Compound, System, Theory, Remark, Result
α-PbO₂-type TiO₂ supercell of 12 formula units with 2 Ti replaced by Zn and another 4 by Ta, "lowest arrangement found, stress-free, space group P-1", r2SCAN+rVV10, not checked against measurements; the α-PbO2-type cell's phonons weren't tested, mean bond length of Ti 1.934 Å; effective coordination number of Ti 5.4; mean bond length of Ta 1.973 Å; effective coordination number of Ta 5.6; mean bond length of Zn 2.070 Å; effective coordination number of Zn 5.4
α-PbO2-type TiO2 with 2 In for Ti and 2 F for O in 8 formula units, "lowest arrangement found, stress-free, space group P-1", r2SCAN+rVV10, not checked against measurements; the α-PbO2-type cell's phonons weren't tested, mean bond length of Ti 1.924 Å; effective coordination number of Ti 5.2; mean bond length of In 2.145 Å; effective coordination number of In 5.8
baddeleyite-type TiO2 with 2 Zr for Ti in 8 formula units, "one quasi-random cell, stress-free, space group P1", r2SCAN+rVV10, not checked against measurements; the baddeleyite-type cell's phonons weren't tested, mean bond length of Ti 2.001 Å; effective coordination number of Ti 6.3; mean bond length of Zr 2.105 Å; effective coordination number of Zr 6.7
perovskite SrTiO₃ with 1 La_Sr and 1 Na_Sr substitutions in 4 formula units, "lowest arrangement found, stress-free, space group P1", r2SCAN+rVV10, not checked against measurements; its symmetry isn't settled, mean bond length of Ti 1.949 Å; shortest bond of Ti 1.904 Å; effective coordination number of Ti 5.9; largest displacement of Ti from its ideal site 0.07 Å; largest displacement of O from its ideal site 0.30 Å
gallium- and tantalum-doped TiO₂ anatase (1 Ga and 1 Ta in place of titanium in 16 formula units), "lowest arrangement found, stress-free, space group Pmm2", r2SCAN+rVV10, not checked against measurements, mean bond length of Ti 1.946 Å; effective coordination number of Ti 5.9; mean bond length of Ga 1.967 Å; effective coordination number of Ga 5.9; mean bond length of Ta 1.967 Å; effective coordination number of Ta 5.9
TiO₂ (rutile), "(101) film at +1% biaxial strain, space group P1", r2SCAN+rVV10, not checked against measurements; its symmetry isn't settled, mean bond length of Ti 1.958 Å; shortest bond of Ti 1.907 Å; effective coordination number of Ti 5.9; largest displacement of Ti from its ideal site 0.06 Å; largest displacement of O from its ideal site 0.01 Å
TiO₂ (rutile), "(110) film strained 25% of the way to the lattice of RhO2, space group Ima2", r2SCAN+rVV10, not checked against measurements; its symmetry isn't settled, mean bond length of Ti 1.957 Å; shortest bond of Ti 1.943 Å; effective coordination number of Ti 6; largest displacement of Ti from its ideal site 0.02 Å; largest displacement of O from its ideal site 0.00 Å
α-PbO2-type TiO2 with 1 Zn for Ti and 1 O vacancy in 12 formula units, "lowest arrangement found, stress-free, space group P1", r2SCAN+rVV10, not checked against measurements; the α-PbO2-type cell's phonons weren't tested, mean bond length of Ti 1.930 Å; effective coordination number of Ti 5.3; mean bond length of Zn 1.993 Å; effective coordination number of Zn 5
anatase polymorph of TiO₂ with 1 O-site vacancy and substitution of 1 Ti by Ba per 16 formula units, "lowest arrangement found, stress-free, space group P1", r2SCAN+rVV10, not checked against measurements; the anatase cell is partly reconstructed, mean bond length of Ti 1.933 Å; effective coordination number of Ti 5.6; mean bond length of Ba 2.635 Å; effective coordination number of Ba 6.6
α-PbO₂-type (TiO₂)_12 cell with 2 × Bi_Ti and 1 × V_O, "lowest arrangement found, stress-free, space group P-1", r2SCAN+rVV10, not checked against measurements; the α-PbO2-type cell is partly reconstructed; the α-PbO2-type cell's phonons weren't tested, mean bond length of Ti 1.925 Å; effective coordination number of Ti 5.2; mean bond length of Bi 2.294 Å; effective coordination number of Bi 5.1
anatase TiO₂:Sn (1 Sn_Ti per 8 f.u.), "(101) film at -2% biaxial strain, space group Cm", r2SCAN+rVV10, not checked against measurements, mean bond length of Ti 1.937 Å; shortest bond of Ti 1.874 Å; effective coordination number of Ti 5.9; largest displacement of Ti from its ideal site 0.11 Å; mean bond length of Sn 2.021 Å; shortest bond of Sn 1.984 Å
gallium- and tungsten-doped TiO₂ anatase (2 Ga and 1 W in place of titanium in 16 formula units), "lowest arrangement found, stress-free, space group P-4m2", r2SCAN+rVV10, not checked against measurements, mean bond length of Ti 1.944 Å; shortest bond of Ti 1.895 Å; effective coordination number of Ti 5.9; largest displacement of Ti from its ideal site 0.09 Å; mean bond length of Ga 1.967 Å; shortest bond of Ga 1.928 Å
anatase polymorph of TiO₂ with 1 O-site vacancy and substitution of 1 Ti by Sr per 8 formula units, "lowest arrangement found, stress-free, space group P1", r2SCAN+rVV10, not checked against measurements; the anatase cell is probably only metastable; the anatase cell is partly reconstructed, mean bond length of Ti 1.895 Å; shortest bond of Ti 1.746 Å; effective coordination number of Ti 4.9; largest displacement of Ti from its ideal site 0.98 Å; mean bond length of Sr 2.493 Å; shortest bond of Sr 2.358 Å
anatase TiO2 with 1 Sr for Ti and 2 Ta for Ti in 8 formula units, "lowest arrangement found, stress-free, space group P1", r2SCAN+rVV10, not checked against measurements, mean bond length of Ti 1.932 Å; shortest bond of Ti 1.744 Å; effective coordination number of Ti 5.5; largest displacement of Ti from its ideal site 0.33 Å; mean bond length of Ta 1.974 Å; shortest bond of Ta 1.902 Å
rutile TiO₂/SiO₂ (101) superlattice, "1 and 1 cation planes in turn, stress-free, space group P21", r2SCAN+rVV10, not checked against measurements, mean bond length of Ti 1.939 Å; shortest bond of Ti 1.895 Å; effective coordination number of Ti 5.9; largest displacement of Ti from its ideal site 0.10 Å; mean bond length of Si 1.789 Å; shortest bond of Si 1.742 Å
α-PbO₂-like TiO₂ with Te occupying 1 of the Ti sites in 16 formula units, "stress-free, space group C2", r2SCAN+rVV10, not checked against measurements; the α-PbO2-type cell's phonons weren't tested, mean bond length of Ti 1.943 Å; effective coordination number of Ti 5.5; mean bond length of Te 2.089 Å; effective coordination number of Te 5.8